Simulation summary

When NaV2O5 [Cmcm] is calculated with PBEsol, the E_f is -2.38 eV atom⁻¹.

When ordered Hg0.5Zn0.5Se [P3m1] is calculated with PBEsol, the E_f is -0.41 eV atom⁻¹.

We ran PBE on rock-salt HfC ([001] axis strained uniaxially by -3%) and found that its density is 12.78 g/cm^3, its ⟨d_NN⟩ is 2.259 Å, its shortest bond length from C to its first coordination sphere is 2.259 Å, its maximum first-shell C–neighbour separation r_max is 2.341 Å and its average transverse strain is 0.536 %. When unstrained HfC (rock salt, Fm-3m) is measured, the density is 12.67 g/cm³ (theoretical density).

When rock-salt HfN [Fm-3m] is calculated with r²SCAN, the C44 is 127.7 GPa, the Poisson's ratio from the Hill-averaged bulk and shear moduli is 0.258, the v_L (polycrystal) is 6.099 km s⁻¹, the transverse sound velocity v_t of the polycrystalline aggregate is 3.485 km s⁻¹ and the Debye temperature from elastic constants is 511.2 K. Measurements on it find a C44 of 150 GPa (rock salt), a Poisson's ratio of 0.25 (cubic) and a Debye temperature of 291 K (NaCl type, 298 K, diffraction, X-ray Debye-Waller factors).

We ran MACE-MPA-0 (machine-learned potential) on Br1 P1 Rb1 Sc1 [R3m] and found that its V/N is 28.4 Å³ per atom.

When Cd2SnMgO4 [Pmm2] is calculated with PBEsol, the computed energy gap is 0.83 eV.

When Al2 Co1 Ru1 [P4/mmm] (applied [110]–[001] shear of +4.5%) is calculated with MACE-MPA-0 (machine-learned potential), the ΔE vs. the undeformed cell is 9.438 meV per atom and the shear stress τ is 5.327 GPa.

When Pt1 Ru1 [P4/mmm] (biaxially strained by +1.6% in the (001) plane) is calculated with PBEsol (remark: doubtful), the ΔE vs. the undeformed cell is 10.22 meV per atom.